Calculated properties

Task: estimate the r²SCAN result for an In atom (with a share of the trapped electrons; neighbours O at 2.12, 2.22, 2.27 and 2.28 Å; nearest metal In at 2.82 Å; 4.11 Å from the defect) at interstitial H (charge -1; as a hydroxyl; nearest metals In at 2.3 Å, Ga at 2.5 Å, In at 2.5 Å, Ga at 2.8 Å and Zn at 3.0 Å) in amorphous InGaZnO4 generated with a cooling rate of 3 K/ps (remark: a learned potential made the glass; metals trap two of the electrons, and in HSE06 such forms are almost never as stable as charge +1).
Answer: gain of s electrons in the atom's sphere (relative to the same atom without the defect) 0.15